| compound | space group | system | theory | remark | isotropic component of the aluminum-27 hyperfine interaction [MHz] | ²⁷Al anisotropic hyperfine constant b (A∥ = a + 2b) [MHz] |
|---|---|---|---|---|---|---|
| wurtzite aluminum nitride | P6_3mc | Zn-vacancy pair (Zn_Al–V_N), charge -1, spin 1/2, about Cs symmetry, nucleus: Al with 3 N at 1.88 to 1.91 Å, with the most spin | DD-PBE0 on HSE06 geometries | the isotropic part lacks core polarization | 296 | 18.9 |
| α-alumina | - | C-La pair (C_O–La_Al), charge -1, spin 1/2, about C1 symmetry, nucleus: Al with 5 O at 1.88 to 2.06 Å and 1 C at 1.89 Å, 1.89 Å from the atom with the most spin | DD-PBE0 on HSE06 geometries | the isotropic part lacks core polarization | -40.3 | 1.87 |